DFT results

- SrNb6Sn6 intermetallic (P6/mmm), neutral tin vacancy (site 2 of 3), 26-atom cell, from the pure elements: SevenNet-0 (machine-learned potential) E_form 2.5 eV
- Ga2SnBi2 intermetallic (I4/mmm), (101) face, 7.5 Å film: PBEsol+D3 (remark: doubtful) density of states within about 0.2 eV of the Fermi energy 0.457 states/eV per atom
- V2AlN (R-3m), (11-20) surface, 8.6 Å film: PET-OMat-S (machine-learned potential) surface energy 2.2 J m-2
- Co3Pt2Ni4 intermetallic, (100) film, about 11 Å thick (on the ordered crystal's own axes): r²SCAN work function Φ 4.7 eV
- Y3Cu2In3 intermetallic (P-62m), (10-10) face, 12.9 Å film: HSE03 (remark: doubtful: it includes the strain energy of another functional's geometry) surface energy 1.3 J m-2
- Co3Pt4Ni intermetallic (I4/mmm), (100) face, 7.5 Å film: HSE06 net magnetization 1.2 μ_B/atom
- EuZn11 intermetallic (I4_1/amd), substitutional lithium on the zinc site (site 1 of 3), 1 in 22: r²SCAN substitution energy -0.5 eV
- BaMgPt2Zn intermetallic (I-4m2), neutral zinc vacancy, 25-atom cell, from the pure elements: r²SCAN E_form 1.5 eV
- MgY2Te4 (C2/m), (010) surface, 6.4 Å film: PBEsol surface energy 0.6 J m-2
- RhCo3Pt intermetallic, (11-20) film, about 8 Å thick: r²SCAN net magnetization 1.4 μ_B/atom
- ordered LiCl0.5Br0.5 (I-42d): GW (G0W0 from r2SCAN) computed largest Eg near the Fermi energy 8.071 eV, computed HOMO-LUMO energy gap ΔEHL 8.071 eV
- Pd4Zr3Ge2Si2 (C2/m), substitutional antimony on the silicon site, 1 in 6: r2SCAN+SOC (remark: doubtful: it includes the strain energy of another functional's geometry) substitution energy 1.1 eV
- HfIrCuAl intermetallic (F-43m): r²SCAN density of states within about 0.4 eV of the Fermi energy 0.532 states/eV per atom
- Nb2Ni7 (C2/m), (001) surface, 17.6 Å film: SevenNet-l3i5 (machine-learned potential) surface energy 1.5 J m-2
- lithium yttrium tetrafluoride (LiYF4) (I4_1/a), (001) face, 5.3 Å film: MGGAC ionization potential 9.5 eV
- Rh3Cu5 intermetallic (R-3m), neutral nitrogen interstitial, 32-atom cell, Rh-rich: r2SCAN+D3(BJ)-ATM E_form 0.6 eV
- KRuO3 (R-3m), (10-11) surface, 8.9 Å film: SevenNet-l3i5 (machine-learned potential) surface energy 0.2 J m-2
- FeB-type lanthanum monosilicide(001), 9.0 Å film: PET-MAD-S 1.6 (machine-learned potential) surface energy 1.3 J m-2
- ordered Hf0.25Zr0.75N (C2/m), substitutional carbon on the nitrogen site (next to 1 Hf and 5 Zr), 6.25% C: MGGAC density of states within about 0.4 eV of the Fermi energy 0.316 states/eV per atom
- MgY2Cd4 intermetallic (C2/m): PBEsol bulk elastic modulus 62 GPa
- La2Ru2Al intermetallic (C2/c): HSE06 volume 22 Å³ per atom
- ScRuPtSn intermetallic (I-4m2), (100) face, 10.7 Å film: HSE06 (remark: doubtful: it includes the strain energy of another functional's geometry) surface energy 1.8 J m-2
- Cd8PS5Te2 (P-42m), far pair: TM (remark: doubtful) net spin magnetic moment per cell 0.462 Bohr magnetons, max. atomic spin moment ms 0.106 Bohr magnetons
- potassium lithium zinc telluride (KLiZnTe2) (C2/m), (100) face, 18.0 Å film: HSE12 electron affinity χ 2.1 eV